crystal	symmetry	functional	energy of formation [eV/atom]
TaIrGe	F-43m	RPA@r²SCAN	-0.63